Simulation summary

PBEsol run on HfZn3 (space group No. 194) finished: bulk resistivity at room temperature = 34.8 uOhm cm
r2SCAN run on La3Sb2Te (space group No. 164), at the lattice parameters of Y3Sb2Te finished: bulk resistivity at room temperature = 18.3 uOhm cm
r2SCAN run on HfZr3Sn2N2 (space group No. 156) finished: bulk resistivity at room temperature = 20.4 uOhm cm
r2SCAN run on ScHfSn (space group No. 129) finished: bulk resistivity at room temperature = 38.6 uOhm cm
PBEsol run on Zn4Pt2GaSi (space group No. 187) finished: bulk resistivity at room temperature = 13.1 uOhm cm
PBEsol run on Ta5Mo (space group No. 65) finished: bulk resistivity at room temperature = 15.9 uOhm cm
PBEsol run on BaPt2Al2 (space group No. 139), at the lattice parameters of BaPt2Zn2 finished: bulk resistivity at room temperature = 18.4 uOhm cm
r2SCAN run on LaCuP (space group No. 109) finished: bulk resistivity at room temperature = 85.0 uOhm cm
PBEsol run on W2IrAg (space group No. 47) finished: bulk resistivity at room temperature = 17.1 uOhm cm
PBEsol run on MgRuCuSn (space group No. 216) finished: bulk resistivity at room temperature = 17.2 uOhm cm
PBEsol run on CoNiB2 (space group Amm2), at 4 GPa finished: bulk resistivity at room temperature = 14.7 uOhm cm
PBEsol run on YZn2Ga2 (space group I4/mmm) finished: bulk resistivity at room temperature = 14.4 uOhm cm
r2SCAN run on Y2CoNiB2N2 (space group No. 115) finished: bulk resistivity at room temperature = 27.8 uOhm cm
PBEsol run on Mo2Ru3Ag2Rh (space group No. 38), at the lattice parameters of Mo2Ru3Ir2Rh finished: bulk resistivity at room temperature = 21.0 uOhm cm
PBEsol run on CoPtAl5 (space group No. 8) finished: bulk resistivity at room temperature = 16.3 uOhm cm
PBEsol run on TaV3Ga2C2 (space group P3m1) finished: bulk resistivity at room temperature = 22.3 uOhm cm
r2SCAN run on ZrTi3C4 (space group Cmmm) finished: bulk resistivity at room temperature = 15.7 uOhm cm
r2SCAN run on W2RuCuAl8 (space group No. 149) (remark: doubtful) finished: bulk resistivity at room temperature = 217.6 uOhm cm
r2SCAN run on Rh3Al (space group No. 139), at the lattice parameters of Ag3Al finished: bulk resistivity at room temperature = 176.6 uOhm cm
r2SCAN run on YHfN2 (space group No. 166) finished: bulk resistivity at room temperature = 12.3 uOhm cm
PBEsol run on Ni2Ge (space group No. 189) finished: bulk resistivity at room temperature = 13.9 uOhm cm
r2SCAN run on rock-salt HfC, under uniaxial strain of +0.5% in the [110] direction finished: bulk resistivity at room temperature = 13.6 uOhm cm [measured: unstrained HfC (Fm-3m): resistivity = 37 μΩ cm (298 K)]
PBEsol run on CaCo2Si2 (space group No. 139) finished: bulk resistivity at room temperature = 11.7 uOhm cm
PBEsol run on HfZrSi2 (space group No. 38) finished: bulk resistivity at room temperature = 11.9 uOhm cm